First-principles data

Q: What does DFT (r2SCAN) give for MgPdO3 (R3c)?
A: The band center of the strongest IR absorption is 599 cm-1, the maximum IR mode intensity is 1024 km/mol, the sum of IR intensities is 3148 km/mol and the highest LO frequency of the IR-active modes is 654 cm-1.

Task: estimate the DFT (r2SCAN) result for SrLaON (Pmma) (at 600 K).
Answer: single-grain lattice thermal conductivity κl (a axis, 100 nm grain) 5.0 W/mK, single-grain lattice thermal conductivity κl (b axis, 100 nm grain) 2.7 W/mK and intragranular κ_lat along the c axis (grain size 100 nm) 2.7 W/mK

Q: What does r2SCAN+U give for YCrWO6 (Pna21) (at 600 K)?
A: The κL,a is 3.5 W/mK, the b-axis lattice thermal conductivity is 4.0 W/mK and the LTC along the c-axis is 4.8 W/mK.

Q: What does DFT (r2SCAN) give for CuTaS3 (Pnma)?
A: The formation energy from the elements is -0.92 eV/atom.

Q: What does HSE06 with spin–orbit coupling give for hole-type charge carriers in RbLiS (P4/nmm)?
A: The 600 K Seebeck coefficient when doped to 1e+18 carriers per cubic centimeter is 741 μV/K, the 600 K Seebeck coefficient when doped to 1e+19 carriers per cubic centimeter is 544 μV/K, the 600 K Seebeck coefficient when doped to 1e+20 carriers per cubic centimeter is 350 μV/K and the 600 K Seebeck coefficient when doped to 1e+21 carriers per cubic centimeter is 181 μV/K.

Q: What does DFT (r2SCAN) give for LiNbO2 (R3m)?
A: The one-dimensional root-mean-square displacement of lithium at 0 K is 8.8 pm, the one-dimensional root-mean-square displacement of lithium at room temperature is 11.7 pm, the one-dimensional root-mean-square displacement of oxygen at 0 K is 5.0 pm, the one-dimensional root-mean-square displacement of oxygen at room temperature is 6.6 pm, the one-dimensional root-mean-square displacement of niobium at 0 K is 2.8 pm and the one-dimensional root-mean-square displacement of niobium at room temperature is 4.8 pm.

Q: What does r2SCAN and HSE06 give for K2CuP2O7 (P-42_1m) (remark: signs depend on the cell's orientation)?
A: The piezoelectric matrix element e14 (stress-charge form) is 0.05 C/m² and the piezoelectric matrix element e36 (stress-charge form) is -0.06 C/m².

Q: What does DFT (r2SCAN) give for SrHfN2 (P4/nmm)?
A: The phonon cutoff frequency is 791 cm-1, the highest long-wavelength LO phonon frequency ωLO is 775 cm-1, the mean vibrational frequency is 302 cm-1, the TD derived from the average phonon frequency is 580 K, the width of the largest phonon bandgap is 0 cm-1 and the ZPE is 56.2 meV/atom.

Task: estimate the r2SCAN+U result for NiAl2GeO6 (R3).
Answer: root-mean-square displacement of Ni along one axis at 0 K 0.037 Å, root-mean-square displacement of Al along one axis at 0 K 0.042 Å, root-mean-square displacement of Ge along one axis at 0 K 0.032 Å and root-mean-square displacement of O along one axis at 0 K 0.048 Å

Task: estimate the HSE06 with spin–orbit coupling result for holes in TlLuTe2 (R-3m).
Answer: 300 K Seebeck coefficient when doped to 1e+18 carriers per cubic centimeter 276 μV/K, 300 K Seebeck coefficient when doped to 1e+19 carriers per cubic centimeter 109 μV/K and 300 K Seebeck coefficient when doped to 1e+20 carriers per cubic centimeter 31 μV/K

Q: What does r2SCAN+U give for Mn3TiO8 (P6_3mc) (at 300 K)?
A: The wavenumber below which vibrational modes carry 50% of the heat current is 80 cm-1 and the wavenumber below which vibrational modes carry 90% of the heat current is 155 cm-1.

Task: estimate the DFT (r2SCAN) result for La3BeCrS7 (P6_3).
Answer: root-mean-square displacement of sulfur along the c axis at 298 K 0.093 Å and rms vibrational amplitude of sulfur in a direction perpendicular to c at 298 K 0.093 Å